Computed values

ZnCd$_2$Se$_2$Te (Cm); PBEsol+D3(BJ) (remark: doubtful: so small a gap may close between the k-points); calculated E$_{gap}$: 0.05 eV